{"formula": "RbScO2", "sg": "I-42d, no. 122", "xc": "r2SCAN", "ΔE_f [eV/atom]": -2.94}